compound & symmetry & system & method & remark & result \\
\hline
MgPt2Si2 & #12 & - & HSE & without LO-TO splitting & ω_max(Γ) 434 cm⁻¹ \\
Au3Cu2 & #12 & - & r2SCAN+SOC & - & calculated VBM–CBM gap 0.00 eV \\
Rb2CdF2I2 & I4/mmm & -1.5% biaxial strain in the (001) plane & GGA-PBEsol & - & frequency of the lowest Γ-point optical mode (negative values denote imaginary frequencies) 37.31 cm⁻¹; mean clamped-ion dielectric constant 3.470; directionally averaged long-wavelength refractive index 1.863; double refraction (n_e − n_o) 0.154 \\
ScYO4 & #8 & - & GGA-PBEsol & - & bulk modulus B_0 170 GPa \\
Hf2IrAg & #123 & - & HSE & - & Θ_D (elastic) 277.4 K \\
Au2AgSn2 & #164 & - & SOGGA & - & calculated VBM–CBM gap 0.00 eV \\
ZrIrCuZn & I-4m2 & - & HSE & - & ΔE_f -0.47 eV atom⁻¹ \\
Nb3Ta4Mo & #123 & - & GGA-PBEsol & - & density of electronic states g(E) within roughly 0.2 eV on either side of the Fermi level 1.219 states/eV per atom; Voigt–Reuss–Hill shear modulus 53.53 GPa; VRH Young's modulus 147.8 GPa; elastic stiffness constant C11 301.0 GPa; elastic stiffness constant C12 157.6 GPa; elastic stiffness constant C13 159.8 GPa \\
BeZn3Te4 & P-4m2 & - & GGA-PBEsol & - & frequency of the lowest Γ-point optical mode (negative values denote imaginary frequencies) 48.36 cm⁻¹; mean clamped-ion dielectric constant 8.625; directionally averaged long-wavelength refractive index 2.937 \\
TiZrSb & I4/mmm & - & SOGGA & - & density of electronic states g(E) within roughly 0.4 eV on either side of the Fermi level 0.883 states/eV per atom \\
BaAuGa3 & #107 & - & r²SCAN & - & phonon-limited basal-plane resistivity at 300 K 19.40 μΩ-cm; ρ_ph(300 K) along c 33.47 μΩ-cm; electron-phonon interaction constant lambda 0.559; mean free path of electrons at 300 K 6.856 nm \\
Ta2MoAlN2 & #129 & - & GGA-PBEsol & without LO-TO splitting & ω_max(Γ) 554 cm⁻¹ \\
Co2AlSi & #225 & (110) biaxial strain, ε = +1.6% & vdW-DF2 & - & net magnetization 0.29 μB per atom \\
ordered Sc0.5Al0.5N & #156 & 10 GPa & r²SCAN & - & frequency of the lowest Γ-point optical mode (negative values denote imaginary frequencies) 54.16 cm⁻¹ \\
Nb3Ta2Mo & #38 & - & PET-OMat-S (machine-learned potential) & - & Voigt–Reuss–Hill shear modulus 23.98 GPa; VRH Young's modulus 69.01 GPa; Poisson's ratio (Voigt–Reuss–Hill average) 0.439; longitudinal wave speed c_L in a polycrystal 4.379 km s⁻¹; shear sound speed (polycrystalline) 1.446 km s⁻¹; Θ_D (elastic) 187.7 K \\
CsGaSbH & P3m1 & - & AFQMC & - & atomisation energy per atom 2.650 eV atom⁻¹ \\
Dy2CuAu & Fm-3m & +4.5% shear strain between [110] and [001] & SevenNet-l3i5 (machine-learned potential) & - & energy difference ΔE with respect to the unstrained lattice 3.482 meV/atom; tangential stress 1.119 GPa \\
RuIr3 & Pmmm & - & r²SCAN & - & atomic volume 14.0 Å³ per atom \\
Ga2AsBi & #122 & - & GGA-PBEsol & - & bulk modulus B_0 53 GPa \\
AuGaSTe & #24 & - & PET-OMAD-S (machine-learned potential) & without LO-TO splitting & ω_max(Γ) 302 cm⁻¹ \\
Ta2VCo3 & #166 & - & GGA-PBEsol & - & atomic volume 12.7 Å³ per atom \\
NbRhPb & F-43m & - & PBEsol+DMFT & - & highest long-lived on-site d-electron moment in the paramagnetic (PM) phase 0.000 μB; maximum equal-time d-shell moment 1.748 μB \\
Y2Ag3 & #139 & at the lattice parameters of Sc2Ag3 & rev-vdW-DF2 & - & density of electronic states g(E) within roughly 0.2 eV on either side of the Fermi level 0.627 states/eV per atom \\
Ga2AlPSb2 & I-4m2 & - & HSE & - & frequency of the lowest Γ-point optical mode (negative values denote imaginary frequencies) 53.53 cm⁻¹ \\
AuTlBr4 & #12 & (010) biaxial strain, ε = -2.25% & r2SCAN+rVV10 & - & distance from gold to the furthest atom in its first coordination sphere 2.452 Å; strain along the (010) plane normal 1.293 % \\
ordered W0.5Mo0.5Pt & #123 & at the lattice parameters of WMoRh2 & r²SCAN & - & calculated VBM–CBM gap 0.00 eV \\
GeCu2O4 & #15 & under uniaxial strain of +2.4% in the [100] direction, other dimensions fixed & DFT-LDA & - & calculated VBM–CBM gap 0.00 eV \\
ordered Zr2.5Ti0.5Sn & #139 & +3% [001]/[110] shear strain & HSE & - & frequency of the lowest Γ-point optical mode (negative values denote imaginary frequencies) 14.99 cm⁻¹ \\
Ti6Al2N & #225 & - & MACE-MPA-0 (machine-learned potential) & - & bulk modulus B_0 143 GPa \\
ScRuPtSn & #119 & - & GGA-PBEsol & - & ΔE_f -0.73 eV atom⁻¹ \\
InAl2AsP2 & P3m1 & - & GGA-PBEsol & - & m_h* (harmonic average over directions) 0.249 m_e; Voigt–Reuss–Hill shear modulus 38.11 GPa; VRH Young's modulus 97.69 GPa; elastic stiffness constant C11 132.9 GPa; elastic stiffness constant C12 49.45 GPa \\
ZrTa2C & #65 & - & r2SCAN+SOC & - & calculated VBM–CBM gap 0.00 eV \\